At the r2SCAN+rVV10 level, Ti10CuGa2Sb5 [Cm] shows a calculated electronic band gap of 0.00 eV.

According to rev-vdW-DF2, rhombohedral Sn<sub>5</sub>Sb<sub>2</sub> [R-3m] has a calculated electronic band gap of 0.00 eV.

According to DFT-HSE06, rhombohedral CaPrSiBr [R3m] (remark: 4f levels left out) has a calculated electronic band gap of 0.94 eV.

At the DFT-HSE06 level, orthorhombic In<sub>4</sub>Se<sub>3</sub> [Pnma] shows a calculated electronic band gap of 1.27 eV. Experimentally, In4Se3 (orthorhombic, Pnnm) has a band gap of 0.64 eV (direct).

At the DFT-r2SCAN level, orthorhombic WO<sub>2</sub> shows a calculated electronic band gap of 0.81 eV.

At the rev-vdW-DF2 level, Ca3Y3Bi2Se4 [P-3m1] shows a calculated electronic band gap of 0.00 eV.

According to DFT-HSE06, ScSnSe3 [P-31m] has a calculated electronic band gap of 1.01 eV.

At the G0W0 with spin-orbit coupling level, Ca3As2O6 [P21/c] shows a calculated electronic band gap of 5.66 eV.